First-principles data

When the gas-phase reaction AlMe2(NiPr2) → AlHMe2 + iPrN=CMe2 is calculated with transition-state theory on ωB97M-V//PBE0-D3(BJ) (remark: not checked against measurements; the saddle lies below the separated products), the base-10 logarithm of the high-pressure limiting rate constant (in s⁻¹) at 200 °C is -1.4 and the base-10 logarithm of the high-pressure limiting rate constant (in s⁻¹) at 300 °C is 1.3.